{"formula": "Ba3Sr3P3ICl2", "sg": "Cm, #8", "case": "-1.2% biaxial strain in the (001) plane", "xc": "DFT-HSE06", "remark": "without LO-TO splitting", "highest phonon wavenumber at q = 0 (without LO–TO splitting) [1/cm]": 253}
{"formula": "Ba2LaRuO6", "sg": "P-1", "case": "+1% biaxial strain in the (100) plane", "xc": "MACE-MPA-0+D3(BJ) (machine-learned potential)", "remark": "not the ground state; without LO-TO splitting", "highest phonon wavenumber at q = 0 (without LO–TO splitting) [1/cm]": 711}
{"formula": "Cd4Pb2Se3STe2", "sg": "C2, #5", "xc": "DFT-PBEsol", "remark": "without LO-TO splitting", "highest phonon wavenumber at q = 0 (without LO–TO splitting) [1/cm]": 253}
{"formula": "Se2S", "sg": "C2, #5", "xc": "r2SCAN+D3(BJ)", "remark": "doubtful: it relaxed to a cell whose proportions differ from the given one's by over 8%; without LO-TO splitting", "highest phonon wavenumber at q = 0 (without LO–TO splitting) [1/cm]": 335}
{"formula": "NaCaAt3", "sg": "P6_3/mmc, #194", "case": "at 3 GPa", "xc": "r2SCAN+D3(BJ)-ATM", "remark": "without LO-TO splitting", "highest phonon wavenumber at q = 0 (without LO–TO splitting) [1/cm]": 279}
{"formula": "Sr2Zn3Al4Si", "sg": "P-4m2, #115", "xc": "MACE-MPA-0 (machine-learned potential)", "remark": "without LO-TO splitting", "highest phonon wavenumber at q = 0 (without LO–TO splitting) [1/cm]": 287}
{"formula": "Sc3GeTe2", "sg": "Immm, #71", "xc": "DFT-PBEsol", "remark": "without LO-TO splitting", "highest phonon wavenumber at q = 0 (without LO–TO splitting) [1/cm]": 250}
{"formula": "Ca4AsSeSCl", "sg": "I-4m2, #119", "case": "-1% uniaxial strain along [100]", "xc": "DFT-PBEsol", "remark": "without LO-TO splitting", "highest phonon wavenumber at q = 0 (without LO–TO splitting) [1/cm]": 233}